{"compound": "monoclinic hafnium dioxide", "space_group": "P2_1/c", "system": "F_O–Sn_Hf, charge 0, spin 1/2, on the O site with 3 Hf at a mean 2.08 Å, about C1 symmetry, nucleus: O with 3 Hf at 2.12 to 2.22 Å and 1 Sn at 2.32 Å, 2.32 Å from the atom with the most spin", "method": "PBEsol on HSE06 geometries", "remark": "this charge is never the stable one", "isotropic hyperfine parameter a for ¹⁷O [MHz]": -40.4, "axial component of the ¹⁷O hyperfine tensor, (A∥ − A_iso)/2 [MHz]": -8.11, "¹⁷O CQ [MHz]": -0.93, "spin-up minus spin-down electron count in the atom's Voronoi cell [electrons]": 0.066}